| Crystal | Space group | System | Method | Volume [Å³ per atom] |
|---|---|---|---|---|
| W3MoO12 | I4mm | -1.2% uniaxial strain along [100] | DFT-r2SCAN | 14.0 |